{"compound": "cubic AlBa3O", "space_group": "Pm-3m, cubic", "method": "r2SCAN+rVV10", "barium 5d density of states at the Fermi energy per eV per barium atom": 0.56, "aluminum 3p density of states at the Fermi energy per eV per aluminum atom": 1.52, "oxygen 2p density of states at the Fermi energy per eV per oxygen atom": 0.007}